Computed values

Q: What does r2SCAN+rVV10 give for the point defect V_Al^{0} (site 1 of 3) in In2GaAl3As6 (P3m1, #156) (36 atoms per supercell) (remark: doubtful)?
A: The total spin moment m_s of the cell is 0.333 Bohr magnetons and the maximum local spin moment is 0.033 Bohr magnetons.

Q: What does rSCAN give for the point defect V_Ir^{0} (site 2 of 3) in K3Ir2O6 (R-3, #148) (44 atoms per supercell)?
A: The total spin moment m_s of the cell is 3 Bohr magnetons.